First-principles data

1. Sc3VO6 (R-3), hafnium on the vanadium site (site 2 of 2), 1 of 4 replaced: WC (remark: doubtful: it includes the strain energy of another functional's geometry) substitution energy -2.8 eV
2. manganese gallate (Fd-3m): MACE-MPA-0 (machine-learned potential) (remark: not the ground state) volume per atom 11 Å3/atom
3. Pt2Au (I4/mmm): vdW-DF-cx (remark: doubtful: it includes the strain energy of another functional's geometry) heat of formation 0.1 eV/atom
4. Mg4Cd3Hg3S2Se8 (Pm): r²SCAN onset of the high-absorption region (α ≥ 10/μm) 2.421 eV, reflectivity R(λ = 589 nm) 21.81 %, index of refraction at 589 nm 2.707, 589 nm extinction coefficient 0.327, index of refraction at 193 nm 2.132, 193 nm extinction coefficient 1.587
5. K5LiSb2 (R-3m): GGA-PBEsol (remark: doubtful) hole effective mass (harmonic mean over directions) 1.157 m_0
6. ZrNb3C2N2 (P4/mmm): r²SCAN density of states N(E) averaged over approximately EF ± 0.4 eV 0.383 states/eV per atom
7. ZrPS(1 0 0) surface (P4/nmm), 3.6-Å-thick slab: r²SCAN avg. NN distance rNN 2.484 Å, vertical distance between the film's topmost and bottommost nuclei 3.016 Å, minimum distance between any two atoms 2.329 Å
8. Ba2SnTe3 (P-3m1), (11-20) surface, 11.9 Å film: GGA-PBEsol γ_surf 0.5 J/m2
9. Si3GeC6 (Cm): MACE-MPA-0 (machine-learned potential) heat of formation 0.3 eV/atom
10. tungsten(VI) oxide (P-421m), neutral lithium at an interstitial site, 32-site supercell: r²SCAN greatest distance moved by any host atom 0.190 Å
11. La2Pd2Si3Ge (Amm2): r²SCAN average distance from Si to its 3 nearest neighbors 2.459 Å
12. Au8InSn2 (C2/m): GGA-PBEsol (remark: without LO-TO splitting) top zone-centre optical mode 138 cm⁻¹
13. hafnium disilicide(0001) surface (P6222), 11.3-Å-thick slab: HSE WF 3.5 eV [measured: HfSi2 (Cmcm): work function 4.51 eV (298 K)]
14. Zn6S5Se (P1), neutral sulfur self-interstitial, 36-site supercell: DD-r2SCANH theoretical largest Eg near the Fermi energy 3.030 eV, theoretical ε(lowest unoccupied) − ε(highest occupied) 3.030 eV
15. CsRu2As2 (I4/mmm), neutral oxygen at an interstitial site, 25-site supercell: r²SCAN greatest distance moved by any host atom 0.166 Å
16. PtPS (P213), (001) surface, 11.6 Å film: r2SCAN+D3(BJ) γ_surf 0.6 J/m2
17. tin sesquiselenide (P-3m1): r2SCAN+D3(BJ) heat of formation -0.4 eV/atom
18. Rb2MgHF3, (100)-oriented film, film thickness ca. 10 Å, Miller indices {100} in the underlying tetragonal lattice, Cs substitution at the outermost Rb positions: GGA-PBEsol IP 4.2 eV
19. Bi2S2Se, bromine on the selenium site in a sheet, 1 of 7 replaced: PBEsol+D3(BJ) (remark: doubtful: it includes the strain energy of another functional's geometry) substitution energy 0.0 eV
20. MgTi2C (R-3m): r²SCAN a-axis lattice constant 3.089 Å, unit cell dimension c 22.30 Å, density ρ 3.571 g/cc, avg. NN distance rNN 2.353 Å, minimum distance between any two atoms 2.107 Å
21. Au3InGaSb (P21/m): GGA-PBEsol heat of formation -0.2 eV/atom
22. BaZn2Ge2O7 (Cmcm): r²SCAN heat of formation -2.1 eV/atom
23. TiCu2Al4 (R3m): r2SCAN+rVV10 theoretical bandgap 0.0 eV
24. manganese ditelluride (P-3m1), atomically thin sheet, N = 3 layers: rVV10 density of states N(E) averaged over approximately EF ± 0.2 eV 0.613 states/eV per atom, near-EF spin polarization 9.04 %, maximum site-projected spin moment 3.197 μ_B, E_MCA/A of the film (> 0 for easy axis) 6.826 mJ/m², orbital contribution to the magnetic moment of the most magnetic element 0.074 μ_B
25. RhIr2Te6 (C2/m), bismuth on the tellurium site (next to 3 Ir), with 4.17% bismuth: DFT-LDA density of states N(E) averaged over approximately EF ± 0.4 eV 0.333 states/eV per atom
26. CoTi2Se4(1 1 0) surface (C2/m), 10.0-Å-thick slab: r²SCAN (remark: doubtful) WF 4.9 eV
27. Ca2BiF(0 0 1) surface (P21/c), 10.3-Å-thick slab: HSE conduction band minimum below the vacuum level 2.3 eV
28. TaRuGe (P-6m2): HSE theoretical bandgap 0.0 eV
29. InGaO2(10-10) surface (R-3m), 4.3-Å-thick slab: r²SCAN (remark: doubtful) WF 4.9 eV
30. Ca2CdCuO4 (Cmmm): mBEEF theoretical bandgap 0.0 eV
31. InMnVF6 (P312), neutral manganese self-interstitial, 27-atom supercell, elemental reference states: GGA-PBEsol energy of formation 2.6 eV
32. Ti4Nb4Zn (I4/mmm), (100) surface, 14.0 Å film: r²SCAN WF 3.5 eV